Simulation summary

| formula | case | method | remark | shortest bond length Si-O [Å] | longest bond length Si-O [Å] | bond length Si-C (to the adsorbate) [Å] |
|---|---|---|---|---|---|---|
| dried amorphous SiO$_2$ substrate with exposed, strained silicon sites and 1.4 × 10¹⁴ free OH groups per cm² | surface Si atom (bonded to 4 O, and to C of the adsorbate; 1.4 Å below the adsorbate-free surface's top heavy atom) beside intact adsorbed MgCp2, adsorption density 0.69 nm⁻² | r²SCAN+rVV10 | one small patch, and a learned potential made the glass; the surface is metastable, as it has a lower form; partly dissociated, with a bond stretched by over 18%; at best metastable, as a reacted form is lower | 1.67 | 1.99 | 1.95 |